* bare (111) face of copper, reaction SiMe3Cl → SiMe3* + Cl* (SiMe3Cl = chlorotrimethylsilane), A = 0.88 nm² per cell: rev-vdW-DF2//r2SCAN+rVV10 (remark: r2SCAN+rVV10 missed its lab check on barriers) activation barrier (from the adsorbed state) 1.01 eV, transition-state energy (relative to the separated reactants) 0.59 eV
* gaseous Cr(PF3)2⁻, sextet, anion of: bis(trifluorophosphine)chromium: ωB97M-V//ωB97X-D3(BJ) (remark: the quartet is spin-contaminated, so the true gap may differ much) electronic energy of the quartet relative to the sextet 0.42 eV
* planar-constrained hexagonal h-GaN with 16.7% of the cations replaced by Y, lattice-matched in plane to wurtzite (0001), biaxially strained by 0%, one SQS supercell (Ga40Y8N48): HSE06 on r2SCAN+rVV10 geometries (remark: not checked against measurements) highest filled level relative to the wurtzite film's (aligned at the anions) 0.39 eV, lowest empty level relative to the wurtzite film's (aligned at the anions) 0.10 eV
* the gas-phase reaction Ta(NtBu)(OiPr)3 → Ta(NtBu)(OiPr)2 + OiPr: PBE0-D3(BJ) Ta-O distance to the leaving ligand in the reactant 1.894 Å, total Wiberg-Mayer bond order to the leaving ligand 0.94, relaxed force constant of the bond that breaks 394 N/m, Bader charge on the leaving ligand in the reactant -0.61 e, electronic dissociation energy to unrelaxed fragments 504 kJ/mol
* AlI3 adsorbed on Al-terminated θ-CuAl2(001): optB88-vdW//rev-vdW-DF2 (remark: the same calculation in rev-vdW-DF2 missed its lab check; some starts fell apart, so it may be short-lived) adsorption energy (negative if bound) -2.28 eV, formation energy (against Al(s), HI(g) and H2(g)) -5.23 eV
* gaseous GeOF, name: fluorooxogermanium: ωB97X-D3(BJ) harmonic wavenumber (mode 1 of 3 in ascending order) 169 cm-1, harmonic wavenumber (mode 2 of 3 in ascending order) 673 cm-1, harmonic wavenumber (mode 3 of 3 in ascending order) 748 cm-1
* amorphous In-Ga-Zn oxide (In:Ga:Zn = 1:1:2), Zn atom (bonded to 5 O; 2.83 Å from the defect) at interstitial H (charge +1; as a hydroxyl; nearest metals In at 2.5 Å, In at 2.6 Å, Zn at 2.7 Å, In at 2.8 Å and Zn at 2.8 Å): LAK on r2SCAN geometries (remark: such values missed their lab check; a learned potential made the glass) quadrupole coupling C_Q of ⁶⁷Zn 32.1 MHz
* a free-standing (11-20) film of 6 cation layers cut from α (corundum, R-3c) Al2O3, indexed on a 4.8 × 4.8 × 13.0 Å cell, with 1 NH3 taken up on each face per 36 Å² cell: r2SCAN on r2SCAN+rVV10 geometries (remark: not checked against measurements) surface energy (mean of both faces, relative to the crystal and free NH3 at 0 K) 1.41 J/m², energy relative to the bulk α (corundum, R-3c) phase and free NH3 at 0 K 260.4 meV per cation, energy change from the bare film (per NH3 taken up, negative if favorable) -1.956 eV